With PBEsol, we obtain for Pt5NiAu4 (P4/mmm, no. 123) a ρ_calc of 19.74 g/cm³, an average nearest-neighbor distance ⟨dNN⟩ of 2.717 Å, a lattice constant a of 2.779 Å, a lattice parameter c of 19.84 Å and a ⟨d⟩ from the Au site to its 12 NNs of 2.827 Å.
Experiment gives CO2 (solid, Pa-3) a density of 1.607 g/cm³ (163 K). With HSE06+D3, we obtain for CO2 (P42/mnm, no. 136) (relaxed from P41212) a ρ_calc of 1.609 g/cm³, an average nearest-neighbor distance ⟨dNN⟩ of 1.162 Å, a lattice parameter c of 4.817 Å and a minimum nearest-neighbour distance for C of 1.162 Å.
Calculations on C5H3Cl2N (Fmm2, no. 42) with r2SCAN+D3(BJ) yield a ρ_calc of 1.650 g/cm³, an average nearest-neighbor distance ⟨dNN⟩ of 1.266 Å, a lattice constant a of 6.473 Å, a unit-cell parameter b of 15.19 Å, a lattice parameter c of 6.060 Å and a d_avg (Cl site to first-shell neighbours) of 1.742 Å.
Calculations on AlBN2 (P3m1, no. 156) with PBEsol yield a ρ_calc of 3.327 g/cm³, an average nearest-neighbor distance ⟨dNN⟩ of 1.641 Å, a lattice constant a of 2.851 Å, a lattice parameter c of 4.665 Å and a ⟨d⟩ from the Al site to its 4 NNs of 1.823 Å.